Calculated properties

compound; system; method; remark; total EI cross section (70 eV) [Å²]; total EI cross section (100 eV) [Å²]; total EI cross section (200 eV) [Å²]; total EI cross section (500 eV) [Å²]; total EI cross section (1000 eV) [Å²]
gaseous InCl2(AsH3); name: (arsine)dichloroindium; binary-encounter-Bethe (BEB) theory on G0W0 levels//ωB97X-D3(BJ); not checked against measurements; 16.9; 16.0; 12.4; 7.20; 4.36